First-principles data

DFT (r2SCAN) gives the recoil ejection of Cu from the surface of pristine Cu(100) after an uptake of 7.9 Cl atoms nm⁻² (0 K, 1.01 nm² cell, Cu kicked outward along the normal, 8 Cu-Cu and 2 Cu-Cl bonds to the surface, 1.66 Å below the topmost atom) an average Cu-Cu bond length to the surface before the kick of 2.53 Å, a mean length of its Cu-Cl bonds to the surface before the kick of 2.44 Å, a q$_{Bader}$ of the kicked Cu (before the kick) of 0.25 e, a pre-recoil average Bader net charge of the chlorine atoms bonded to it of -0.53 e and a pre-recoil average Bader net charge of the copper atoms bonded to it of 0.13 e.